When a free-standing (001) film of 4 cation layers cut from tetragonal (P42/nmc) ZrO2 (indexed on a 3.6 × 3.6 × 5.2 Å cell, with 2 × (O replaced by 2 F) on each face per 26 Å² cell) is calculated with HSE06 on r2SCAN+rVV10 geometries (remark: not checked against measurements; the film left that phase as it relaxed, and what it became depends on the search), the area-normalized excess energy ΔE/2A (average of both faces, relative to the crystal and free HF and H2O at 0 K) is -1.325 J/m2, the formation energy relative to bulk monoclinic P21/c and gas-phase HF and H2O at 0 K is -439.1 meV per cation, the reaction energy ΔE_r of the pristine film with HF, releasing H2O, per O replaced by 2 F (negative if favourable) is -2.084 eV and the abs(E_vac(top face) − E_vac(bottom face)) is 0.00 eV. When a free-standing (001) film of 6 cation layers cut from polar orthorhombic (Pca21) HfO2 (polar axis c, with 1 H2O taken up on each face per 26 Å² cell, faces named by its polarization as cut) is calculated with one-shot HSE06 on r2SCAN+rVV10 orbitals and geometries (remark: not checked against measurements; the film left that phase as it relaxed, and what it became depends on the search), the surface excess energy per unit area relative to the parent crystal and gaseous H2O at 0 K, averaged over both sides is 0.685 J/m2 and the E_rel w.r.t. monoclinic P21/c bulk and H2O(g) at 0 K is 258.6 meV per cation. When a vacuum-separated Hf0.5Zr0.5O2 (101) slab containing 8 cation planes and constructed from the non-centrosymmetric orthorhombic structure (space group Pca2_1) (c as the polar axis, Hf and Zr alternating plane by plane, each face of the 37 Å² slab cell carrying 3 × (NH instead of O)) is calculated with one-shot HSE06 on r2SCAN+rVV10 orbitals and geometries (remark: not checked against measurements; includes the effect of the field from its faces' net charge; it may have no barrier to the lower form; only metastable), the area-normalized excess energy ΔE/2A (average of both faces, relative to the crystal and free NH3 and H2O at 0 K) is 3.228 J/m2, the formation energy relative to bulk monoclinic P21/c and gas-phase NH3 and H2O at 0 K is 993.0 meV per cation and the surface functionalization energy per O replaced by NH (from the bare film, reactant NH3, byproduct H2O, negative if downhill) is 1.091 eV.